Computed values

Sn2GeBr6 (space group P-31m) by HSE06 -> computed energy gap 2.67 eV
Pt4Hf2Se8TeS3 (space group P1) by HSE06+D3(BJ) -> computed energy gap 1.04 eV
Sn3HgSbAs (space group P21/m), (0 1 0)-oriented surface, film thickness 8.2 Å by PBEsol -> surface formation energy 0.46 J/m2
CsCl-type RuSi, As dopant on a Ru site (As_Ru), 1 out of 16 by LAK (remark: doubtful: it includes the strain energy of another functional's geometry) -> ΔE_sub 5.74 eV